Calculations on AlGaIrRu (space group P4mm) with PBEsol yield an electronic density of states near the Fermi level (within about 0.2 eV) of 0.407 states/eV per atom and a mean Fermi velocity ⟨v_F⟩ of 5.513 10⁵ m/s.
Calculations on a neutral vacancy on the Ge sublattice (V_Ge) (site 5 of 6) in Ge3Sn (space group Pmn21) (32-atom supercell) with r²SCAN yield an avg. 1NN radial relaxation around the defect (+ outward, − inward) of -0.267 Å and a max. displacement of host atoms of 0.377 Å.
With AM05, we obtain for a neutral vacancy on the Si sublattice (V_Si) in sinoite (disilicon dinitride oxide) (30-atom supercell) a theoretical largest E_g near the Fermi energy of 4.668 eV and a theoretical HOMO-LUMO energy gap ΔE_HL of 0.191 eV.
Calculations on a sheet of PbSnO2 (space group P4/nmm) (2 layers) with PBE+D3(BJ) yield a conduction band minimum below the vacuum level of 2.2 eV.